DFT results

EAM (force field) run on B2 CoAl (Pm-3m, cubic), uniaxial strain ε = +4.5% along [111] finished: lowest optical-branch frequency at the BZ center (negative for an imaginary mode) = 294.5 cm-1
PW91 run on AlB2-type TaB2 (P6/mmm) finished: lowest optical-branch frequency at the BZ center (negative for an imaginary mode) = 400.6 cm-1
rigid-ion Morse (force field) run on tetragonal MgZn2O3 (I-4m2, tetragonal), (001)-plane biaxial strain: +1.2% finished: lowest optical-branch frequency at the BZ center (negative for an imaginary mode) = 145.0 cm-1
MACE-MPA-0 (machine-learned potential) run on rhombohedral InGa2AlS6 (R3, rhombohedral) finished: lowest optical-branch frequency at the BZ center (negative for an imaginary mode) = 59.53 cm-1
DFT (LDA) run on rutile (TiO2), (100)-plane biaxial strain: +3% finished: lowest optical-branch frequency at the BZ center (negative for an imaginary mode) = -65.76 cm-1
DFT (LDA) run on trigonal SiGe (P-3m1, trigonal) finished: lowest optical-branch frequency at the BZ center (negative for an imaginary mode) = 50.51 cm-1
GFN1-xTB (tight binding) run on orthorhombic SnGe (Pmma, orthorhombic), [100]–[010] shear strain: +0.75% finished: lowest optical-branch frequency at the BZ center (negative for an imaginary mode) = 23.42 cm-1
SevenNet-0 (machine-learned potential) run on rhombohedral Al2AsSb (R3m, rhombohedral) finished: lowest optical-branch frequency at the BZ center (negative for an imaginary mode) = 67.50 cm-1